## CsScMnI6 in P312, +3% biaxial strain in the (0001) plane
MGGAC results
maximum local spin moment: 4.539 μB